{"formula": "MgTi2C", "sg": "P63/mmc", "xc": "PET-OMAD-S (machine-learned potential)", "cell volume per atom [Å^3/atom]": 15.0}
{"formula": "FeCeGe3", "sg": "Fmm2", "xc": "r²SCAN", "cell volume per atom [Å^3/atom]": 18.0}
{"formula": "Sn2AgCuNi2", "sg": "Amm2", "xc": "r²SCAN", "cell volume per atom [Å^3/atom]": 17.3}
{"formula": "AgAuTa", "sg": "P4/nmm", "xc": "PET-MAD-S 1.6 (machine-learned potential)", "cell volume per atom [Å^3/atom]": 17.7}
{"formula": "Zn2Ag2MgSr", "sg": "P-3m1", "xc": "r²SCAN", "cell volume per atom [Å^3/atom]": 21.7}
{"formula": "Al2NiTa", "sg": "P4/mmm", "xc": "GGA-PBEsol", "cell volume per atom [Å^3/atom]": 14.0}
{"formula": "Cd2SeTe", "sg": "I-42d", "xc": "HSE06", "cell volume per atom [Å^3/atom]": 32.0}
{"formula": "SiGe", "sg": "Fmmm", "xc": "r2SCAN+SOC", "cell volume per atom [Å^3/atom]": 22.6}
{"formula": "MoTa", "sg": "Pmmm", "xc": "EAM (force field)", "cell volume per atom [Å^3/atom]": 16.7}
{"formula": "BeLi2Si", "sg": "Imm2", "xc": "GGA-PBEsol", "cell volume per atom [Å^3/atom]": 11.8}
{"formula": "Cu3Ca3AsPSb", "sg": "P-62c", "xc": "PET-OMAD-S (machine-learned potential)", "cell volume per atom [Å^3/atom]": 18.6}
{"formula": "In3BAs2Sb2", "sg": "Cm", "xc": "MACE-MPA-0+D3(BJ) (machine-learned potential)", "cell volume per atom [Å^3/atom]": 27.1}